Computed values

| Crystal | Symmetry | Method | Remark | Energy of mixing from AuCoO2 and AuNiO2 in the R-3m structure [meV/atom] |
|---|---|---|---|---|
| Au3CoNi2O6 | C2/m | r²SCAN | not the ground state; doubtful: the cell and its end members may not have kept one structure | -2.248 |